Simulation summary

Within SevenNet-0 (machine-learned potential), a (11-20) slab of polar LiOsO3 (5.0 Å slab) is found to have a surface energy of 0.90 J/m2. ordered PbS0.8Se0.2 [C2/m, No. 12] was studied in PBE, where its lattice constant a equals 14.18 Å, its lattice constant b equals 4.277 Å and its lattice constant c equals 10.48 Å. Within r2SCAN+D3(BJ), a sheet of InGaS2 [P63mc] (2 layers) is found to have a mean distance to the nearest neighbour of 2.429 Å, a height between the outermost atoms of 12.91 Å and a mean spacing of the layers of 8.023 Å. Within PET-OMat-S (machine-learned potential), a (0 0 1) slab of fcc Li (10.8 Å slab) is found to have a surface energy of 0.44 J/m2.